DFT results

Task: estimate the DFT (PBEsol) result for iron replacing titanium in Zn2TiO4 (dizinc titanate) (space group P4_322) (1-in-4 replacement).
Answer: net magnetic moment of the simulation cell (spin only) 2 μB and largest local magnetic moment (spin contribution) 1.726 μB

Task: estimate the TM result for sulfur replacing arsenic (site 2 of 2) in In4Ga4As3Sb5 (space group P1) (1-in-6 replacement) (remark: doubtful: it includes the strain energy of another functional's geometry).
Answer: substitution energy -0.23 eV